Crystal; Space group; Functional; Remark; Result
TiSi(001) on top of Bi2Te2Se(0001); -; r2SCAN+rVV10; this method failed a lab check: work of separation; work of separation 0.738 J/m²
Zr2InN; P63/mmc; DFT (r2SCAN); -; formation energy -1.22 eV per atom